Computed values

## reaction Ru(chd)(CO)3* → Ru(CO)3* + chd* on Al-terminated RuAl(100) precovered with 16.1 H per nm², 1.61 nm² cell, chd: 1,3-cyclohexadiene
r2SCAN+rVV10//rev-vdW-DF2 results
remark: the same calculation in rev-vdW-DF2 missed its lab check on clean surfaces' barriers; a lower path may have been missed; only an estimate, as no saddle converged
reaction barrier measured from the adsorbed reactant: 1.37 eV
TS energy vs. gas-phase reactant: -0.77 eV

## reaction Al(CH3)2Cl* → Al(CH3)2* + Cl* on Al-terminated θ-CuAl2(001) precovered with 1.1 iPr-amd per nm², 1.83 nm² cell, iPr-amd: N,N'-diisopropylacetamidinate
r2SCAN+rVV10//rev-vdW-DF2 results
remark: the same calculation in rev-vdW-DF2 missed its lab check on clean surfaces' barriers
reaction barrier measured from the adsorbed reactant: 0.38 eV
TS energy vs. gas-phase reactant: -1.11 eV

## N2H4* → NH2NH* + H* on Ru(0001) precovered with 2.0 tmm nm⁻², 1.02 nm² cell, tmm: trimethylenemethane
r2SCAN+rVV10//rev-vdW-DF2 results
remark: the same calculation in rev-vdW-DF2 missed its lab check on clean surfaces' barriers
reaction barrier measured from the adsorbed reactant: 0.73 eV
reverse barrier height, Eb,rev, from products at infinite separation on the surface: 1.74 eV
transition-state energy relative to that on the clean surface, both referenced to the gas phase: 0.24 eV

## reaction Ni(dmap)2* → Ni(dmap)* + dmap* on Al/Ni-terminated NiAl(110) precovered with 4.9 C2H5 per nm², 1.64 nm² cell, dmap: 1-dimethylamino-2-propoxide
RPBE//rev-vdW-DF2 results
remark: the layer rearranges into a higher form than its reference, and a lower one may exist; the saddle is mainly another motion than the bond's breaking; DFT didn't follow the whole path; the reactant is unbound in this method, so this means little
reaction barrier measured from the adsorbed reactant: 2.42 eV

## Mo(CH2CHCHCH2)3(a) → Mo(CH2CHCHCH2)2(CH2CHCHCH)(a) + H(a) on the Mo(110) facet
r2SCAN+rVV10//rev-vdW-DF2 results
remark: the same calculation in rev-vdW-DF2 missed its lab check
reaction barrier measured from the adsorbed reactant: 0.21 eV
TS energy vs. gas-phase reactant: -7.20 eV

## CH3OH* → CH3O* + H* on Ir(111) with 2.5 nm⁻² of preadsorbed N,N'-dimethylacetamidinate, 1.61 nm² cell, Me-amd: N,N'-dimethylacetamidinate
rev-vdW-DF2 results
remark: this method missed its lab check on clean surfaces' barriers
reaction barrier measured from the adsorbed reactant: 0.67 eV
reverse barrier height, Eb,rev, from products at infinite separation on the surface: 0.55 eV

## reaction Si3H8* → SiH3SiH2* + SiH3* on Si-terminated CoSi2(111) precovered with 0.7 iPr-dad per nm², 1.49 nm² cell, iPr-dad: 1,4-diisopropyl-1,4-diazabutadiene
r2SCAN+rVV10//rev-vdW-DF2 results
remark: the same calculation in rev-vdW-DF2 missed its lab check on clean surfaces' barriers
reaction barrier measured from the adsorbed reactant: 0.79 eV
reverse barrier height, Eb,rev, from products at infinite separation on the surface: 2.67 eV
TS energy vs. gas-phase reactant: 0.15 eV